First-principles data

At the r2SCAN level, LiRaBS3 (P2_1/c, #14) shows an electric field gradient (EFG) V_zz at boron nuclei of 2.42 ×10²¹ V/m², an EFG asymmetry parameter η at the B site of 0.14, a size of the B NMR quadrupolar coupling C_Q of 2.37 MHz and a frequency of the uppermost B NQR line of 1.19 MHz.
According to r2SCAN, Sc3P2S (Immm) has an optical absorption per unit volume of a small spherical particle in water between 400 and 700 nm of 12 μm²/μm³ and an optical absorption per unit volume of a small spherical particle in water between 700 and 1350 nm of 15 μm²/μm³.
According to r2SCAN+rVV10, ZnCl6 (P-1, #2) has an electron effective mass at 19° from c* of 0.32 mₑ, an electron effective mass m_e* at 6° to [1−10] of 3.2 mₑ and an electron effective mass m_e* at 31° to [11−1] of 10 mₑ.
At the r2SCAN level, Li3Si9B36C (R3m, #160) shows an imaginary dielectric function ε_2 (interband only) at 3 eV of 0.46 and an imaginary dielectric function ε_2 (interband only) at 5 eV of 11.
At the r2SCAN level, Ba8PtAs2 (C2/m, #12) shows a magnetic moment of 0.13 Bohr magnetons per atom.
According to r2SCAN+rVV10, CuOsBr6 (C2/m) has a m_h* (∥ c) of 1.9 mₑ, a hole mass along the b-axis of 4.1 mₑ and an effective mass of holes normal to the (100) plane of 7.6 mₑ.
At the r2SCAN level, SrNiSi (Pnma, #62) shows an imaginary dielectric function ε_2 (interband only) at 3 eV of 7.1 and an imaginary dielectric function ε_2 (interband only) at 5 eV of 5.2.
According to HSE06, C4H4Mn3O10P2 (P-1, #2) has a max abs(m) in Mn atomic spheres of 4.23 Bohr magnetons.